At the r²SCAN+rVV10 level, the (111) surface plane of half-Heusler RuZrSb shows a specific surface energy of 1.65 J/m^2.

According to r²SCAN+rVV10, the (10-12) surface plane of BaNaHTe (P-6m2) has a specific surface energy of 0.56 J/m^2.

At the PBE level, the (103) surface plane of Ag₂BaGe₂ (I4/mmm) shows a specific surface energy of 0.61 J/m^2.

At the r²SCAN+rVV10 level, the (0001) surface plane of Ta₂RbAsS₂ (P6₃/mmc) shows a specific surface energy of 0.50 J/m^2.

According to r²SCAN+rVV10, the (001) surface plane of Pd₆Sr₂Rb₃Ge₆ (I4/mmm) (same facet, different termination) (remark: perhaps lowered by a distortion) has a specific surface energy of 0.14 J/m^2.

According to r²SCAN+rVV10, the (110) surface plane of PtYb₃N (Pm-3m) has a specific surface energy of 0.98 J/m^2.

According to r²SCAN+rVV10, the (111) surface plane of PdScAs (P4/nmm) has a specific surface energy of 1.35 J/m^2.

According to r²SCAN+rVV10, the (111) surface of YAuSb (F-43m) has a specific surface energy of 0.64 J/m^2.